Computed values

(331) MgRhSb surface (F-43m, no. 216); DFT (r2SCAN); surface energy γ: 1.1 J/m2
Li2TiO3 (C2/m, no. 12), element: Ti; harmonic phonons in HSE06 (as a correction to r2SCAN's); lowest ω_opt(Γ) from HSE06 (< 0 if imaginary): 74 cm⁻¹; highest zone-centre mode wavenumber from HSE06 neglecting LO/TO splitting: 692 cm⁻¹; wavenumber of the softest cell-doubling phonon with the HSE06 hybrid functional (negative when imaginary): 79 cm⁻¹; HSE06 most negative phonon frequency (0 if no imaginary modes): 0 cm⁻¹; highest HSE06 phonon frequency: 777 cm⁻¹; first moment of the normalized HSE06 phonon DOS: 387 cm⁻¹
(010) pyroxene-type BiGaO3 surface; DFT (r2SCAN); surface energy γ: 0.6 J/m2
Ba2TiSi2O8 (P4bm); r2SCAN+U; maximum electromechanical coupling coefficient k_t²: 8.4 %; maximum longitudinal piezoelectric strain coefficient: 19.1 pC/N; maximum longitudinal piezoelectric stress coefficient: 1.08 C m⁻²; maximum e31,f: 1.14 C m⁻²; maximum longitudinal piezoelectric voltage coefficient: 140.0 mV m/N; maximum piezoelectric energy-harvesting FOM (e31,f)²/(ε_0ε_r): 10.1 GPa
SrLaMgTaO6 (Pc, no. 7), temperature: 300, mass of: Sr, mass: 138.9; Boltzmann equation in r2SCAN, with Sr's mass set to 138.9; directionally averaged κL at 300 K from the r2SCAN phonon BTE with one element's mass altered: 3.55 W/mK; lattice thermal conductivity along the most conductive direction at 300 K (BTE, r2SCAN, atomic mass of one element changed): 3.78 W/mK; lowest directional κL at 300 K (r2SCAN, phonon BTE, mass of one element altered): 3.25 W/mK; lattice thermal conductivity anisotropy κ_max/κ_min at 300 K with one element's mass changed (BTE, r2SCAN): 1.16; mean phonon thermal conductivity of the isotopically pure crystal at 300 K from the Boltzmann transport equation in r2SCAN, with the mass of one element altered: 3.55 W/mK; mean phonon Γ/ω at 300 K (r2SCAN BTE, atomic mass of one species altered): 2.90 %
Sc3As2Se (Immm, no. 71); DFT (r2SCAN); current spin polarisation (positive for majority spin): 0.00 %; smallest unscreened plasma frequency for any polarisation direction: 3.69 eV; maximum directional plasma frequency ωp,max: 4.28 eV; ρλ product: 20.4 10⁻¹⁶ Ω m²; resistivity–mean free path product along the most favorable axis: 18.6 10⁻¹⁶ Ω m²; ρλ along the worst axis: 23.7 10⁻¹⁶ Ω m²
Sc2MgO (P63/mmc, no. 194), spin-orbit: if heavy; DFT (r2SCAN); electrical resistivity of a square nanowire 8 nm wide at 300 K (r2SCAN, with any SOC correction): 30.6 μΩ-cm
Li2LaNb2O7 (I4/mmm), (001) surface; DFT (r2SCAN); electron work function: 1.8 eV
Ba3Hf2O7 (I4/mmm, no. 139); DFT (r2SCAN); ρ: 7.70 g cm⁻³; decomposition energy ΔEd (compound minus competing phases): -1 meV atom⁻¹; cohesive energy (E_coh): 6.76 eV per atom
BaHg (Pm-3m, no. 221); isotropic Eliashberg theory in r2SCAN; superconducting critical temperature Tc (isotropic Migdal–Eliashberg, r2SCAN): 0.4 K; vs expt.: superconducting temperature 2.32 K (CsCl type)
Pd2Au3In3 (P-62m, no. 189), temperature: 300; self-consistent phonons (a learned potential corrected by r2SCAN+rVV10, on DFT's structure as the potential relaxed it when warm); SCPH lowest static phonon frequency of the superlattice at 300 K with an interatomic potential corrected to the r2SCAN level: 16 cm⁻¹; static ω of the softest cell-doubling phonon (T = 300 K, SCPH, r²SCAN-corrected ML potential): 16 cm⁻¹; static SCPH frequency of the lowest zone-center optical mode at 300 K using an r2SCAN-corrected MLIP: 31 cm⁻¹; anharmonicity measure σ including zero-point motion at 300 K from SCPH with an r2SCAN-corrected potential: 0.32; SCPH atomic volume at 300 K using an r2SCAN-corrected potential: 18.39 Å3/atom; SCPH lattice vibrational free energy at 300 K (r2SCAN-corrected machine-learned force field): -64.1 meV atom⁻¹
(131) V2Mn3Ga surface (Cmmm, no. 65); DFT (r2SCAN); electron work function: 4.6 eV
BaYAgTe3 (Cmcm, no. 63); hybrid DFT (HSE06); smallest HSE06 direct gap between the first and second conduction bands near the band edge (up to 5 eV): 0.31 eV; larger of the electron and hole density-of-states effective masses (HSE06): 0.618 mₑ
Er2Ni2Sn (P4/mbm, no. 127); r2SCAN, from the Fermi surface; average plasma frequency: 4.19 eV
ScNi4P3 (P4/mmm, no. 123); DFT (r2SCAN); enthalpy of formation: -0.8 eV per atom
ZnO (F-43m); r2SCAN+rVV10; min. optical phonon freq. (Γ point): 398 cm⁻¹; highest phonon frequency at Γ with the non-analytical term correction: 566 cm⁻¹
SrMg5Al2 (Immm, no. 71); DFT (r2SCAN); enthalpy of formation: -0.1 eV per atom
Sc2O2Se (P-3m1, no. 164), temperature: 300; DFT (r2SCAN); lattice thermal conductivity along the most conductive direction at 300 K (BTE, r2SCAN): 12.99 W/mK; r2SCAN-BTE orientationally averaged lattice thermal conductivity at 300 K in the isotopically pure limit: 12.74 W/mK; τ_4ph⁻¹/τ_tot⁻¹ for heat-carrying modes (r2SCAN-BTE, T = 300 K): 4.6 %; Λ50 at 300 K (phonon BTE, r2SCAN): 29.9 nm; κ_lat along the a axis at 300 K from the phonon Boltzmann equation in r2SCAN: 12.99 W/mK; phonon thermal conductivity along b at 300 K from r²SCAN Boltzmann transport calculations: 12.99 W/mK
Li3BiS3 (P-31m, no. 162); DFT (r2SCAN); high-frequency dielectric constant: 6.24; min. optical phonon freq. (Γ point): 30 cm⁻¹; highest phonon frequency at Γ with the non-analytical term correction: 421 cm⁻¹; mean polar phonon frequency: 103 cm⁻¹
ScZr4N4 (I4/m, no. 87); DFT (r2SCAN); minimum over directions of the phonon-limited resistivity ρ at 300 K (r2SCAN, with SOC correction if any): 27.03 μΩ-cm
Sc6MoO12 (R-3, no. 148); r2SCAN+rVV10; ρ: 4.35 g cm⁻³; decomposition energy ΔEd (compound minus competing phases): -13 meV atom⁻¹; cohesive energy (E_coh): 6.98 eV per atom
TbMn4Al8 (I4/mmm, no. 139); DFT (r2SCAN) (remark: 4f moments left out); largest site-resolved magnetic moment: 2.75 μ_B; spontaneous magnetization: 0.00 T; abs((N_↑ − N_↓)/(N_↑ + N_↓)) at EF: 0.00 %; E(lowest non-FM order) − E(FM): -21 meV per magnetic atom
Fe5Co3 (Im-3m, no. 229); r2SCAN+DMFT at 600 K with a fixed double counting, paramagnetic, from the conductivity under 0.5 eV; DMFT plasma frequency from the optical conductivity below 0.5 eV: 5.34 eV
DyTaN2 (Pnma, no. 62); DFT (r2SCAN); modulus of rigidity: 156.4 GPa; modulus of elasticity in tension: 384 GPa